crystal	space group	system	functional	remark	result	experimental value
PtCs$_2$Cl$_5$F	No. 107	-	PBEsol	-	CBM effective mass 0.98 mₑ	-
LiPt<sub>2</sub>Sn	P6<sub>3</sub>/mmc, No. 194	Zn-for-Li substitution (Zn<sub>Li</sub>), substituted fraction x = 1/8	SCAN	-	DOS within ~0.4 eV of E<sub>F</sub> 0.411 states/eV per atom	-
ordered Sn<sub>0.5</sub>Si<sub>0.5</sub>C (11-20)	R3m, No. 160	film thickness 8.4 Å	PET-OMat-S (machine-learned potential)	-	E<sub>surf</sub> 1.78 J/m^2	-
GaAl<sub>2</sub>As<sub>3</sub>	Immm, No. 71	-	LDA	-	DOS within ~0.4 eV of E<sub>F</sub> 0.426 states/eV per atom; G<sub>VRH</sub> 29.01 GPa; polycrystalline Young's modulus (Hill) 78.47 GPa; polycrystalline Poisson's ratio ν (Hill average) 0.352	-
zinc silicon nitride	P3m1, No. 156	Sb-for-Si substitution (Sb<sub>Si</sub>), 1 in every 9, with +1.2% equibiaxial strain parallel to (0001) in the ordered crystal's frame	PBE	-	computed widest band gap in the vicinity of the Fermi level 0.695 eV; computed energy of the lowest unoccupied state relative to the highest occupied state 0.000 eV	-
orthorhombic LaInO3	Pnma	(100) surface, 5.9 Å film	PBEsol	-	nearest-neighbor distance averaged over all atoms 2.135 Å; film thickness measured between the outermost atomic centers 4.785 Å; minimum atomic pair distance r<sub>min</sub> 2.061 Å	-
ordered W<sub>0.5</sub>Mo<sub>0.5</sub>S<sub>0.25</sub>Se<sub>1.75</sub>	P3m1, No. 156	Bi-for-W substitution (Bi<sub>W</sub>) (site 2 of 2), substituted fraction x = 1/6	LDA	doubtful: it includes the strain energy of another functional's geometry	substitutional energy 5.01 eV	-
CoPtPdNi (110)	P4mm, No. 99	film thickness 3.8 Å	PBEsol	-	net magnetic moment μ 0.89 μ_B/atom	-
germanium(II) sulfide (11-20)	R3m, No. 160	film thickness 5.6 Å	PBEsol	-	E<sub>surf</sub> 0.44 J/m^2	-
ordered Ba<sub>0.5</sub>Sr<sub>0.5</sub>HfO<sub>3</sub> (100)	I-42m, No. 121	film thickness 8.7 Å	PBEsol	doubtful	computed band gap 3.54 eV	-
Heusler LuAu<sub>2</sub>In	-	-	PBE	-	a-axis length 6.933 Å	a = 6.822 Å (Heusler type, 298 K, cubic cell doubled relative to CsCl cell)
Al3PAs2	I-4m2	(100) surface, 5.9 Å film	PBEsol	-	nearest-neighbor distance averaged over all atoms 2.403 Å; film thickness measured between the outermost atomic centers 4.478 Å; minimum atomic pair distance r<sub>min</sub> 2.349 Å	-